First-principles data

Formula  Symmetry  Functional  Result
Cl6 Rh1 Tl1  #5  r²SCAN+rVV10 shifted to the HSE06 gap  long-wavelength refractive index 2.15; electronic dielectric constant 4.64; n(589 nm) 2.29; birefringence in the long-wavelength limit 0.152; birefringence Δn at 589 nm 0.223; Abbe number V_d 9.1
C12H6N4  P-1  r²SCAN+rVV10  B_0 17 GPa
C15H20Cl2N2Ru  #2  r²SCAN+rVV10  energy above hull (E_hull) 178 meV atom⁻¹; cohesive energy (E_coh) 4.66 eV atom⁻¹; ρ 1.81 g/cm³
Ag1 Ca2 Sr3  #2  r2SCAN  shortest Ag–Ag bond length 3.00 angstrom; nearest-neighbour bond length d(Ca–Ag) 3.35 angstrom; nearest-neighbour bond length d(Sr–Ag) 3.36 angstrom; nearest-neighbour bond length d(Sr–Ca) 3.81 angstrom